Computed values

Compound	System	Functional	Remark	Minimum Mo-Mo bond length between adsorbate and surface [Å]	d_min(Cl–Mo), adsorbate Cl to surface Mo [Å]	d_min(O–Mo), adsorbate O to surface Mo [Å]	Longest Mo-Cl bond length in the adsorbate [Å]	Mo–O bond length in the adsorbate [Å]
MoOCl₄ adsorbed on Mo(110) with a precoverage of 5.3 NH nm⁻²	lateral cell area: 1.12 nm²	rev-vdW-DF2	the layer rearranges into a higher form than its reference, and a lower one may exist; a pose with a barely broken bond is lower; an adsorbed state may be short-lived; it may split as it lands	2.52	2.56	2.03	2.69	2.34